* orthorhombic Sc2ZrO in Cmmm: DFT-r2SCAN elastic constant C11 148 GPa, elastic constant C12 81.0 GPa, elastic constant C13 61.0 GPa, elastic constant C22 181 GPa, elastic constant C23 51.0 GPa, elastic constant C33 199 GPa
* cubic NbCrMnGa in F-43m: DFT-r2SCAN absorption cross section per particle volume (C_abs/V) for a small sphere immersed in water, 400 to 700 nm 6.7 μm²/μm³, absorption cross section per particle volume (C_abs/V) for a small sphere immersed in water, 700 to 1350 nm 2.5 μm²/μm³
* tetragonal Ta2VMn in P4/mmm: DFT-r2SCAN density of states at the Fermi level 0.69 per eV per atom
* monoclinic Sc4FeZn in C2/c: DFT-r2SCAN Sc 3d PDOS per atom integrated over occupied states 1.9, normalized first moment of the occupied Sc 3d projected density of states about E_F -1.28 eV, Fe 3d PDOS per atom integrated over occupied states 6.9, normalized first moment of the occupied Fe 3d projected density of states about E_F -2.09 eV, Zn 3d PDOS per atom integrated over occupied states 9.9, normalized first moment of the occupied Zn 3d projected density of states about E_F -7.14 eV